Simulation summary

compound; space group; case; method; remark; result
Au2Cu3; -; thin (001)-oriented layer, approx. thickness 15 Å, Pd instead of the outermost Au; HSEsol+SOC; -; calculated VBM–CBM gap 0.00 eV
Mn3CuAl4; P4/mmm; Zn substituting for Mn (site 2 of 2), 1 in 12; r2SCAN; doubtful; substitution energy E_sub 0.73 eV